Within DFT (r2SCAN), AuInSiTe4 (P222) is found to have a net magnetic moment of 0.00 μB per atom.

KLuMg6S8 (Fm-3m) was studied in DFT (r2SCAN), where its net magnetic moment equals 0.00 μB per atom.

LiSrBi (Pnma) was studied in optB88-vdW, where its net magnetic moment equals 0.00 μB per atom.

Within DFT (r2SCAN), Li6SnGe (P4/mmm) is found to have a net magnetic moment of 0.00 μB per atom.

Within DFT (r2SCAN), MgAl4HfN6 (Cm) is found to have a net magnetic moment of 0.00 μB per atom.

Within r2SCAN+rVV10, MgInBr3 (Pnma) is found to have a net magnetic moment of 0.00 μB per atom.

Zn2GaPN4 (Pmn2_1) was studied in hybrid DFT (HSE06), where its net magnetic moment equals 0.00 μB per atom.

Within DFT (r2SCAN), Hf4Te3Se3S2 (P3m1) is found to have a net magnetic moment of 0.00 μB per atom.

Ni15Ti4O24 (P-3m1) was studied in r2SCAN+U, where its net magnetic moment equals 0.37 μB per atom.

Within DFT (r2SCAN), Hg2ZnTe3 (I-4m2) is found to have a net magnetic moment of 0.00 μB per atom.

Dy2MoO6 (dysprosium oxymolybdate) (P2/c) was studied in DFT (r2SCAN) (remark: 4f moments left out), where its net magnetic moment equals 0.00 μB per atom.

Mg3BiN (P6_3/mmc) was studied in r2SCAN+rVV10 (remark: the magnetic order is undecided), where its net magnetic moment equals 0.01 μB per atom.

Cu2CdSiTeS3 (Cm) was studied in hybrid DFT (HSE06), where its net magnetic moment equals 0.00 μB per atom.

GaAl3Sb4 (I-42m) was studied in r2SCAN+rVV10, where its net magnetic moment equals 0.00 μB per atom.

Nb2ZnAl5 (P4/mmm) was studied in DFT (r2SCAN), where its net magnetic moment equals 0.00 μB per atom.

CsCdP (I4_1/acd) was studied in r2SCAN+rVV10, where its net magnetic moment equals 0.00 μB per atom.